* freestanding (001)-oriented tetragonal ZrO2 (P42/nmc) thin film with a thickness of 6 cation layers, indexed on a 3.6 × 3.6 × 5.2 Å cell, bare: r2SCAN+rVV10 (remark: not checked against measurements) mean Bader charge of the cations in cation layer 1, counted inward from the surface and averaged over the two faces 2.60 e, mean Bader charge of the cations in cation layer 2, counted inward from the surface and averaged over the two faces 2.67 e, mean Bader charge of the cations in cation layer 3, counted inward from the surface and averaged over the two faces 2.68 e